GGA-PBE run on gold, (110)-oriented film, around 9 Å in thickness finished: calculated energy band gap = 0.0 eV